Computed values

DFT-HSE06 gives an erbium substitutional on carbon in 3C-SiC (space group F-43m) (remark: a lower state may be missing; not checked against measurements) a lowest stable charge of 0.00 e. DFT-HSE06 predicts that an indium substitutional on molybdenum in rhombohedral MoS2 (remark: a charge may not be stable; not checked against measurements) has a lowest stable charge of -3 e.